Computed values

DFT (LDA) gives the S_C defect (next to 3 Nb and 3 Ti) in Al2NbTi3C2 (space group P3m1) (1 in 8) a near-Fermi-level density of states (DOS, window half-width ≈ 0.4 eV) of 0.406 states/eV per atom.

SevenNet-0 (machine-learned potential) predicts that ordered W0.5Mo0.5(100) (space group Cmmm) (9.4 Å film) has a surface formation energy of 4.26 J m⁻².

PBEsol+D3 predicts that ordered SrBr1.5I0.5 (space group P-6m2) (remark: doubtful: it includes the strain energy of another functional's geometry) has a formation energy per atom of -2.05 eV per atom.

DFT-PBEsol predicts that a (111)-oriented film of ordered Mg0.75Cd0.25 (about 13 Å thick, with Li for the outermost Cd) has a WF of 3.83 eV.

PBE+D3(BJ) gives the Nb_Ta defect in WTaS2Se2 (space group P-6m2) (1 in 4) (remark: doubtful) a near-Fermi-level density of states (DOS, window half-width ≈ 0.4 eV) of 0.371 states/eV per atom.

DFT (LDA) predicts that ordered Hf0.5Zr0.5Si (space group Pmc2_1) has a near-Fermi-level density of states (DOS, window half-width ≈ 0.2 eV) of 0.239 states/eV per atom.

r2SCAN+SOC predicts that the Al_Ge defect (site 1 of 2) in GaCuGe2O6 (space group R3) (1 in 8) has a near-Fermi-level density of states (DOS, window half-width ≈ 0.4 eV) of 0.168 states/eV per atom.

DFT (LDA) predicts that the (100) surface of KLaTi2O6 (space group I-42m) (10.9 Å film) has a theoretical Eg (direct) of 2.381 eV.

DFT-r2SCAN gives MoW2Si6(100) (space group Fmmm) (9.1 Å film) a near-Fermi-level density of states (DOS, window half-width ≈ 0.2 eV) of 0.437 states/eV per atom.

PW91 predicts that the (001) face of ScB12 (scandium dodecaboride) (space group Fm-3m) (3.7 Å film) has a WF of 5.90 eV.

WC gives Al3Rh(111) (space group Pm-3m) (8.9 Å film) a near-Fermi-level density of states (DOS, window half-width ≈ 0.2 eV) of 0.397 states/eV per atom.

DFT-r2SCAN gives the (001) face of MoO2 (molybdenum(IV) oxide) (space group Fd-3m) (6.1 Å film) a theoretical bandgap energy of 0.00 eV.

WC gives a vanadium atom occupying a Zr lattice site in ZrO2 (zirconium(IV) oxide) (space group P4_2/nmc) (1 in 8) a theoretical largest energy gap near the Fermi level of 2.179 eV and a theoretical energy gap between occupied and unoccupied states of 0.000 eV. When undoped ZrO2 (tetragonal, P42/nmc) is measured, the band gap is 5.8 eV.

rev-vdW-DF2 gives PtP2SnSe6 (space group C2) a mean layer spacing of 6.811 Å.

r2SCAN+D3(BJ)-ATM gives ordered NbAs0.5P0.5(010) (space group Pc) (9.6 Å film) an EA of 3.91 eV.

DFT-r2SCAN gives ordered Zr0.25Ti0.75S2 (space group Cmmm) an average volume per atom of 20.6 Å3/atom.